DFT results

hexagonal CaPtGa (11-20) surface [P-6m2, no. 187], 6.4 Å thin film
functional: MS-PBEl
workfunction: 3.5 eV

hexagonal Mg5Bi (10-10) surface [P-62m, no. 189], 14.4 Å thin film
functional: HSE06
workfunction: 3.5 eV